| Compound | Space group | Theory | Result |
|---|---|---|---|
| Cs3SrMn2Br9 | P-3m1 | r2SCAN+U+rVV10 | nearest neighbours (Mn–Br) 2.66 Å; nearest neighbours (Sr–Br) 2.94 Å; nearest neighbours (Cs–Br) 3.87 Å |
| monoclinic Ca₃AsP | P2₁/c | r2SCAN+rVV10 | elastic constant (C46) 3.8 GPa |
| C26H18N8O6 | P-1 | r2SCAN+rVV10 | distance to the next valence band 0.04 eV |
| triclinic C₁₂H₁₆N₂O₁₂ | P1̄ | r2SCAN+rVV10 | electrons per atom (filled shells, N 2p) 3.5; band centre from the valence band top (filled shells, N 2p) -4.50 eV |